Q: What does DFT-HSE06 give for Hg substituting for Ga (Hg<sub>Ga</sub>) (5-fold site) in La<sub>2</sub>Rh<sub>4</sub>Ga<sub>3</sub>Al [#21] (1/9 substitution)?
A: The near-Fermi-level density of states (DOS, window half-width ≈ 0.4 eV) is 0.411 states/eV per atom.

Task: estimate the DFT-HSE06 result for In2SbSe [P4/mmm].
Answer: near-Fermi-level density of states (DOS, window half-width ≈ 0.4 eV) 0.270 states/eV per atom

Q: What does DFT-HSE06 give for a neutral Ir vacancy in RuIr3O8 [R-3] (24-atom cell)?
A: The near-Fermi-level density of states (DOS, window half-width ≈ 0.4 eV) is 0.326 states/eV per atom.

Q: What does r²SCAN-L give for Zr<sub>5</sub>BSn<sub>3</sub> [#193]?
A: The near-Fermi-level density of states (DOS, window half-width ≈ 0.4 eV) is 0.613 states/eV per atom.

Q: What does DFT-HSE06 give for Mn substituting for V (site 1 of 3) in TiTa2V3C3 [P3m1] (1 in 12)?
A: The near-Fermi-level density of states (DOS, window half-width ≈ 0.4 eV) is 0.319 states/eV per atom, the electron spin polarization in an energy window around E<sub>F</sub> is -4.45 %, the total magnetization of the cell is 2.12 μ_B and the maximum spin magnetic moment on a single atom is 3.476 μ_B.

Q: What does r²SCAN+D3(BJ)-ATM give for Hf substituting for Y (Hf<sub>Y</sub>) in Y<sub>3</sub>AuAl<sub>3</sub>Ge<sub>2</sub> [#157] (1/9 substitution)?
A: The near-Fermi-level density of states (DOS, window half-width ≈ 0.4 eV) is 0.421 states/eV per atom.

Task: estimate the rMS-RPBEl result for a nanosheet of Zr<sub>2</sub>VS<sub>4</sub>Te<sub>2</sub>.
Answer: near-Fermi-level density of states (DOS, window half-width ≈ 0.4 eV) 0.325 states/eV per atom, electron spin polarization in an energy window around E<sub>F</sub> 62.14 % and maximum spin magnetic moment on a single atom 1.572 μ_B

Task: estimate the vdW-DF result for Ta substituting for Zr (Ta<sub>Zr</sub>) in ZrTiSe<sub>4</sub> [#10] (1/4 substitution).
Answer: near-Fermi-level density of states (DOS, window half-width ≈ 0.4 eV) 0.403 states/eV per atom

Task: estimate the DFT-HSE06 result for La<sub>2</sub>Fe<sub>4</sub>AsPN<sub>2</sub> [#38].
Answer: near-Fermi-level density of states (DOS, window half-width ≈ 0.4 eV) 0.177 states/eV per atom, electron spin polarization in an energy window around E<sub>F</sub> -68.21 % and maximum spin magnetic moment on a single atom 3.250 μ_B

Task: estimate the DFT-r2SCAN result for Ti<sub>3</sub>ZnC [#166].
Answer: near-Fermi-level density of states (DOS, window half-width ≈ 0.4 eV) 0.568 states/eV per atom

Task: estimate the r²SCAN+rVV10 result for Pd substituting for Au (Pd<sub>Au</sub>) in ZrAuCu [#187] (11.1% Pd-doped).
Answer: near-Fermi-level density of states (DOS, window half-width ≈ 0.4 eV) 0.618 states/eV per atom

Task: estimate the DFT (LDA) result for a neutral Ta-on-Co antisite (Ta<sub>Co</sub>) (next to 2 Co, 2 Ir, 6 Ru and 2 Ta) in TaRu<sub>3</sub>IrCo<sub>3</sub> [#115] (simulation box of 32 atoms).
Answer: near-Fermi-level density of states (DOS, window half-width ≈ 0.4 eV) 1.175 states/eV per atom

Task: estimate the r²SCAN-L result for Yb<sub>9</sub>Si<sub>13</sub>Ge<sub>2</sub> [#8] (middle impurity pair) (remark: doubtful).
Answer: near-Fermi-level density of states (DOS, window half-width ≈ 0.4 eV) 0.371 states/eV per atom

Task: estimate the rSCAN result for Fe substituting for In (Fe<sub>In</sub>) in B1 InP (25% Fe-doped).
Answer: near-Fermi-level density of states (DOS, window half-width ≈ 0.4 eV) 0.498 states/eV per atom, electron spin polarization in an energy window around E<sub>F</sub> -10.60 %, total magnetization of the cell 3.505 μ_B and maximum spin magnetic moment on a single atom 3.201 μ_B

Task: estimate the SOGGA result for Zr substituting for Hf (Zr<sub>Hf</sub>) in Hf<sub>2</sub>V<sub>3</sub>Fe [#166] (1/8 substitution).
Answer: near-Fermi-level density of states (DOS, window half-width ≈ 0.4 eV) 1.007 states/eV per atom

Q: What does DFT-r2SCAN give for neutral H at an interstitial site (H<sub>i</sub>) in Mg<sub>14</sub>ZnGa [#187] (simulation box of 48 atoms)?
A: The near-Fermi-level density of states (DOS, window half-width ≈ 0.4 eV) is 0.337 states/eV per atom.

Task: estimate the SOGGA result for a Be substitutional (Be<sub>Cu</sub>) in fcc Cu (1.85% Be-doped).
Answer: near-Fermi-level density of states (DOS, window half-width ≈ 0.4 eV) 0.296 states/eV per atom

Task: estimate the optB88-vdW result for HfZrTi<sub>2</sub>Al<sub>3</sub> [#38].
Answer: near-Fermi-level density of states (DOS, window half-width ≈ 0.4 eV) 0.658 states/eV per atom

Q: What does AM05 give for a neutral Mo-site vacancy (V<sub>Mo</sub>) (site 1 of 2) in BaMoO<sub>3</sub> [#166] (simulation box of 30 atoms)?
A: The near-Fermi-level density of states (DOS, window half-width ≈ 0.4 eV) is 0.404 states/eV per atom, the electron spin polarization in an energy window around E<sub>F</sub> is 16.62 % and the maximum spin magnetic moment on a single atom is 0.624 μ_B.

Q: What does DFT-HSE06 give for Nb<sub>3</sub>WMn<sub>8</sub> [#156] (remark: doubtful: the cell isn't fully relaxed)?
A: The near-Fermi-level density of states (DOS, window half-width ≈ 0.4 eV) is 0.855 states/eV per atom.

Task: estimate the DFT-HSE06 result for Au<sub>2</sub>Cu<sub>4</sub>MgZn [#21].
Answer: near-Fermi-level density of states (DOS, window half-width ≈ 0.4 eV) 0.235 states/eV per atom and alloy formation enthalpy from the I-4m2 parent compounds AuCu<sub>2</sub>Zn and AuCu<sub>2</sub>Mg 3.140 meV/atom

Q: What does DFT-r2SCAN give for a neutral Sc-on-Pt antisite (Sc<sub>Pt</sub>) in Sc<sub>3</sub>PtC [#74] (simulation box of 30 atoms)?
A: The near-Fermi-level density of states (DOS, window half-width ≈ 0.4 eV) is 0.745 states/eV per atom.

Task: estimate the DFT-PBEsol result for neutral H at an interstitial site (H<sub>i</sub>) in TaNbN [#164] (simulation box of 24 atoms).
Answer: near-Fermi-level density of states (DOS, window half-width ≈ 0.4 eV) 0.402 states/eV per atom

Q: What does DFT-HSE06 give for a neutral Cu-site vacancy (V<sub>Cu</sub>) (site 2 of 3) in Sr<sub>2</sub>Cu<sub>4</sub>AsSb<sub>3</sub> [#115] (simulation box of 30 atoms)?
A: The near-Fermi-level density of states (DOS, window half-width ≈ 0.4 eV) is 0.283 states/eV per atom.